DFT results

SnCdO2 in P4/nmm / r2SCAN+rVV10 / computed bandgap: 1.13 eV
K6TaNbS16 in C2 / PBE / computed bandgap: 0.68 eV
Hf2TiS6, sheet / PBE / computed bandgap: 0.56 eV
LaAg in Pm-3m / revPBE / computed bandgap: 0.00 eV [measured: band gap = 0 eV (a metal, no gap)]